{"compound": "ZnInGaO4", "space_group": "R3m", "system": "interstitial Ti", "method": "r2SCAN", "remark": "the spin is unsure; a lower state may be missing", "no. of unpaired e⁻ (charge +3)": 1}
{"compound": "α-quartz SiO2", "space_group": "P3221", "system": "Ga migration by the interstitial mechanism, path: the lowest for long-range travel along one line, charge +1", "method": "PBEsol", "remark": "not checked against measurements", "Em [eV]": 0.05, "ΔVm (> 0 if the migration barrier rises under compression) [Å^3]": 0.8, "rate of change of the diffusion barrier with equibiaxial tensile strain in the (001) plane [meV/%]": -6, "(∂Em/∂ε)_min over orientations, uniaxial stress along [100], tension positive [meV/%]": -44, "largest (most positive) strain coefficient of the migration energy among orientations, under uniaxial tension along [100] [meV/%]": 26}